We ran PBE0-D3(BJ)//ωB97X-D3(BJ) on the reaction BOF(g) + e⁻ → BO(g) + F⁻(g) (remark: not checked against measurements) and found that its thermochemical threshold energy at 0 K is 3.58 eV.
We ran B2GP-PLYP-D3(BJ)//ωB97X-D3(BJ) on the gas-phase ion-pair formation e⁻ + Mo(OEt) → Mo⁺ + OEt⁻ + e⁻ (remark: not checked against measurements) and found that its thermochemical threshold energy at 0 K is 8.51 eV.
We ran B2GP-PLYP-D3(BJ)//ωB97X-D3(BJ) on the gas-phase DEA reaction TiF(OH) + e⁻ → Ti(OH)⁻ + F (remark: not checked against measurements) and found that its thermochemical threshold energy at 0 K is 5.91 eV.
When the gas-phase dissociative ionization e⁻ + Zn(SMe)2 → Zn(SMe)⁺ + SMe + 2 e⁻ is calculated with r2SCAN-D4//ωB97X-D3(BJ) (remark: not checked against measurements), the thermochemical threshold energy at 0 K is 11.11 eV.
We ran ωB97M-V//ωB97X-D3(BJ) on the reaction SiF(NH2)2(g) + e⁻ → Si(NH2)2(g) + F⁻(g) (remark: not checked against measurements) and found that its thermochemical threshold energy at 0 K is 1.06 eV.
When the gas-phase dissociative ionization e⁻ + SnCl4(SMe2) → SnCl3(SMe2)⁺ + Cl + 2 e⁻ is calculated with r2SCAN-D4//ωB97X-D3(BJ) (remark: not checked against measurements), the thermochemical threshold energy at 0 K is 10.13 eV.
When the gas-phase dissociative ionization e⁻ + Te(OH) → Te⁺ + OH + 2 e⁻ is calculated with ωB97M-V//ωB97X-D3(BJ) (remark: not checked against measurements), the thermochemical threshold energy at 0 K is 11.60 eV.
We ran CCSD(T)//ωB97X-D3(BJ) on the gas-phase dissociative ionization e⁻ + SnH2(NMe3) → SnH(NMe3)⁺ + H + 2 e⁻ (remark: not checked against measurements) and found that its thermochemical threshold energy at 0 K is 8.61 eV.
When the gas-phase dissociative electron attachment e⁻ + WO2(OH)(OtBu) → WO2(OH)⁻ + OtBu is calculated with r2SCAN-D4//ωB97X-D3(BJ) (remark: not checked against measurements), the thermochemical threshold energy at 0 K is 2.85 eV.
When O⁻ formation via the gas-phase ion-pair process ZrO + e → O⁻ + Zr⁺ + e is calculated with r2SCAN-D4//ωB97X-D3(BJ) (remark: not checked against measurements; a ground state's spin is unsure; an atom's spin-orbit lowering may be too small), the thermochemical threshold energy at 0 K is 12.82 eV.
We ran r2SCAN-D4//ωB97X-D3(BJ) on the gas-phase ion-pair formation e⁻ + AlMe(OSiMe3) → Al(OSiMe3)⁺ + CH3⁻ + e⁻ (remark: not checked against measurements) and found that its thermochemical threshold energy at 0 K is 9.92 eV.
We ran r2SCAN-D4//ωB97X-D3(BJ) on the gas-phase dissociative electron attachment e⁻ + GaH2Me → GaHMe + H⁻ (remark: not checked against measurements) and found that its thermochemical threshold energy at 0 K is 2.63 eV.